Calculated properties

DFT (PBEsol) gives Fe5Co4Ge in C2/m a mean spin polarization of the phonon-limited electrical conductivity of 93 %, a highest spin polarisation of the phonon-limited conductivity along any direction of 95 %, a magnitude of the average transport spin polarization (electron–phonon scattering only) of 93 % and a phonon contribution to the resistivity at T = 300 K along the best-conducting axis of 6.95 μΩ·cm.
DFT (PBEsol) predicts that MnCu5 in C2/m has a mean spin polarization of the phonon-limited electrical conductivity of 70 %, a highest spin polarisation of the phonon-limited conductivity along any direction of 77 %, a magnitude of the average transport spin polarization (electron–phonon scattering only) of 70 % and a phonon contribution to the resistivity at T = 300 K along the best-conducting axis of 3.51 μΩ·cm.
DFT (PBEsol) predicts that MnFeCo6 in Amm2 has a mean spin polarization of the phonon-limited electrical conductivity of 90 %, a highest spin polarisation of the phonon-limited conductivity along any direction of 91 %, a magnitude of the average transport spin polarization (electron–phonon scattering only) of 90 % and a phonon contribution to the resistivity at T = 300 K along the best-conducting axis of 7.17 μΩ·cm.
DFT (PBEsol) predicts that U3P2S in P-3m1 has a mean spin polarization of the phonon-limited electrical conductivity of -80 %, a highest spin polarisation of the phonon-limited conductivity along any direction of 81 %, a magnitude of the average transport spin polarization (electron–phonon scattering only) of 80 % and a phonon contribution to the resistivity at T = 300 K along the best-conducting axis of 13.27 μΩ·cm.
DFT (PBEsol) predicts that Fe13Co3 in P4/mmm has a mean spin polarization of the phonon-limited electrical conductivity of 62 %, a highest spin polarisation of the phonon-limited conductivity along any direction of 63 %, a magnitude of the average transport spin polarization (electron–phonon scattering only) of 62 % and a phonon contribution to the resistivity at T = 300 K along the best-conducting axis of 6.72 μΩ·cm.
DFT (PBEsol) gives Fe3Ge in Pm-3m a mean spin polarization of the phonon-limited electrical conductivity of 37 %, a highest spin polarisation of the phonon-limited conductivity along any direction of 37 %, a magnitude of the average transport spin polarization (electron–phonon scattering only) of 37 % and a phonon contribution to the resistivity at T = 300 K along the best-conducting axis of 23.71 μΩ·cm.
DFT (PBEsol) predicts that Fe6Ge5 in C2/m has a mean spin polarization of the phonon-limited electrical conductivity of 70 %, a highest spin polarisation of the phonon-limited conductivity along any direction of 74 %, a magnitude of the average transport spin polarization (electron–phonon scattering only) of 70 % and a phonon contribution to the resistivity at T = 300 K along the best-conducting axis of 138.64 μΩ·cm.
DFT (PBEsol) predicts that PuNi3-type ThFe3 has a mean spin polarization of the phonon-limited electrical conductivity of 54 %, a highest spin polarisation of the phonon-limited conductivity along any direction of 76 %, a magnitude of the average transport spin polarization (electron–phonon scattering only) of 54 % and a phonon contribution to the resistivity at T = 300 K along the best-conducting axis of 70.00 μΩ·cm.
DFT (PBEsol) gives Fe2AlB2 MAB phase a mean spin polarization of the phonon-limited electrical conductivity of 81 %, a highest spin polarisation of the phonon-limited conductivity along any direction of 84 %, a magnitude of the average transport spin polarization (electron–phonon scattering only) of 81 % and a phonon contribution to the resistivity at T = 300 K along the best-conducting axis of 26.50 μΩ·cm.
DFT (PBEsol) gives VFe14Al in Cmmm a mean spin polarization of the phonon-limited electrical conductivity of 31 %, a highest spin polarisation of the phonon-limited conductivity along any direction of 45 %, a magnitude of the average transport spin polarization (electron–phonon scattering only) of 31 % and a phonon contribution to the resistivity at T = 300 K along the best-conducting axis of 21.68 μΩ·cm.
DFT (PBEsol) predicts that Fe4Ni3 in P-1 has a mean spin polarization of the phonon-limited electrical conductivity of 91 %, a highest spin polarisation of the phonon-limited conductivity along any direction of 92 %, a magnitude of the average transport spin polarization (electron–phonon scattering only) of 91 % and a phonon contribution to the resistivity at T = 300 K along the best-conducting axis of 4.33 μΩ·cm.
DFT (PBEsol) gives Fe3Si in Fm-3m a mean spin polarization of the phonon-limited electrical conductivity of 11 %, a magnitude of the average transport spin polarization (electron–phonon scattering only) of 11 % and a highest spin polarisation of the phonon-limited conductivity along any direction of 11 %.